Simulation summary

Calculations on the carbon-calcium pair (C$_\text{O}$–Ca$_\text{Hf}$) in baddeleyite-type HfO$_{2}$ (charge -1, spin 1/2, on the O site with 3 Hf at a mean 2.08 Å, about C1 symmetry, nucleus: Hf with 7 O at 2.04 to 2.23 Å, 3.11 Å from the atom with the most spin) with r2SCAN on HSE06 geometries (remark: the isotropic part lacks core polarization) yield a ¹⁷⁷Hf Fermi contact hyperfine interaction of 25.1 MHz and a ¹⁷⁷Hf anisotropic hyperfine parameter b (A∥ = a + 2b) of 1.62 MHz.

With PBEsol on HSE06 geometries, we obtain for lanthanum replacing hafnium in HfO$_{4}$Si [I4$_{1}$/amd] (charge 0, spin 1/2, about C1 symmetry, nucleus: Hf with 8 O at 2.03 to 2.30 Å, 2.09 Å from the atom with the most spin) (remark: the defect's images may have set the spin's place; the isotropic part lacks core polarization) a ¹⁷⁷Hf Fermi contact hyperfine interaction of -12.2 MHz and a ¹⁷⁷Hf anisotropic hyperfine parameter b (A∥ = a + 2b) of -0.42 MHz.

With PBEsol on HSE06 geometries, we obtain for Pt on Hf's site in HfZrO4 [Pc] (polar orthorhombic phase, Hf and Zr in alternate (001) planes, charge -1, spin 1/2, about C1 symmetry, nucleus: Hf with 7 O at 2.06 to 2.25 Å, 3.57 Å from the atom with the most spin) (remark: hardly checked against measurements for such a metal; the isotropic part lacks core polarization) a ¹⁷⁷Hf Fermi contact hyperfine interaction of -1.69 MHz and a ¹⁷⁷Hf anisotropic hyperfine parameter b (A∥ = a + 2b) of 0.40 MHz.

Calculations on the carbon-hafnium pair (C$_\text{Al}$–Hf$_\text{Al}$) in alpha-Al$_{2}$O$_{3}$ (charge +1, spin 1/2, about C3 symmetry, nucleus: Hf with 6 O at 1.99 to 2.08 Å, part of the defect, 3.09 Å from the atom with the most spin) with PBEsol on HSE06 geometries (remark: this charge is never the stable one; the isotropic part lacks core polarization) yield a ¹⁷⁷Hf Fermi contact hyperfine interaction of -3.74 MHz and a ¹⁷⁷Hf anisotropic hyperfine parameter b (A∥ = a + 2b) of 0.27 MHz.

Calculations on the fluorine-hafnium pair (F$_\text{O}$–Hf$_\text{Y}$) in bixbyite O$_{3}$Y$_{2}$ (charge -2, spin 1, on the Y site with 6 O at a mean 2.28 Å, about C1 symmetry, nucleus: Hf with 5 O at 2.09 to 2.24 Å, part of the defect, 3.72 Å from the atom with the most spin) with r2SCAN on HSE06 geometries (remark: hardly checked against measurements for such a metal; the isotropic part lacks core polarization) yield a ¹⁷⁷Hf Fermi contact hyperfine interaction of -17.2 MHz and a ¹⁷⁷Hf anisotropic hyperfine parameter b (A∥ = a + 2b) of 3.81 MHz.

With r2SCAN on HSE06 geometries, we obtain for the germanium-hafnium pair (Ge$_\text{Si}$–Hf$_\text{Si}$) in β-N$_{4}$Si$_{3}$ (charge -1, spin 1/2, about C1 symmetry, nucleus: Hf with 5 N at 2.00 to 2.66 Å, part of the defect and with the most spin) (remark: hardly checked against measurements for such a metal; this charge is never the stable one; the orbital term is left out, and may be large; the isotropic part lacks core polarization) a ¹⁷⁷Hf Fermi contact hyperfine interaction of 38.0 MHz and a ¹⁷⁷Hf anisotropic hyperfine parameter b (A∥ = a + 2b) of 14.4 MHz.

Calculations on the carbon-hafnium pair (C$_\text{O}$–Hf$_\text{Zr}$) in monoclinic O$_{2}$Zr [P2$_{1}$/c] (charge +1, spin 1/2, on the O site with 3 Zr at a mean 2.09 Å, about C1 symmetry, nucleus: Hf with 6 O at 2.08 to 2.27 Å and 1 C at 2.22 Å, part of the defect, 2.22 Å from the atom with the most spin) with hybrid DFT (HSE06) (remark: the isotropic part lacks core polarization) yield a ¹⁷⁷Hf Fermi contact hyperfine interaction of -15.4 MHz and a ¹⁷⁷Hf anisotropic hyperfine parameter b (A∥ = a + 2b) of 1.44 MHz.

With DD-PBE0 on HSE06 geometries, we obtain for Hf on C's site in C [Fd-3m] (charge -1, spin 1/2, about D2d symmetry, nucleus: Hf with 12 C at 1.92 to 2.60 Å, part of the defect and with the most spin) (remark: hardly checked against measurements for such a metal; the orbital term is left out, and may be large; the isotropic part lacks core polarization) a ¹⁷⁷Hf Fermi contact hyperfine interaction of -10.6 MHz and a ¹⁷⁷Hf anisotropic hyperfine parameter b (A∥ = a + 2b) of -8.92 MHz.

Calculations on the germanium-hafnium pair (Ge$_\text{Si}$–Hf$_\text{Si}$) in low quartz (O$_{2}$Si) (charge -1, spin 1/2, about C1 symmetry, nucleus: Hf with 5 O at 1.92 to 2.55 Å, part of the defect, 3.14 Å from the atom with the most spin) with hybrid DFT (HSE06) (remark: a lower, rearranged state exists; the isotropic part lacks core polarization) yield a ¹⁷⁷Hf Fermi contact hyperfine interaction of 3.75 MHz and a ¹⁷⁷Hf anisotropic hyperfine parameter b (A∥ = a + 2b) of 0.25 MHz.